DFT results

[GGA-PBEsol] tetragonal Pt3Al (#127), Sc atom occupying a Pt lattice site (site 3 of 3), substitution level 1/24 (remark: doubtful: a label or description may not fit the structure that was computed): substitution energy E_sub = -2.04 eV
[HSE06] MgZr4InC2 (#187), Si atom occupying an In lattice site, substitution level 1/4: density of states within about 0.4 eV of the Fermi energy = 0.395 states/eV per atom
[BEEF-vdW] BaNi4Au8 (#139), neutral interstitial O, 26 atoms per supercell: density of states within about 0.4 eV of the Fermi energy = 0.830 states/eV per atom
[r²SCAN] NiAs-type IrSn, (110) facet, 10.4 Å thick film: calculated band gap E_g = 0.00 eV
[r2SCAN+SOC] Sc2RuZn2 (I4/mmm), (101) surface, 6.3 Å film (remark: doubtful: it includes the strain energy of another functional's geometry): E_surf = 1.71 J m-2
[GGA-PBEsol] Ag14GaGe (#38), neutral interstitial O, pure-element reservoirs, 32-atom supercell: formation energy E_f = -0.88 eV
[HISS] zirconium disulphide (#11): calculated min. direct gap = 2.542 eV
[HSE06] La2ZnO4 (#2), Se atom occupying an O lattice site (site 4 of 4), substitution level 1/16: substitution energy E_sub = 1.98 eV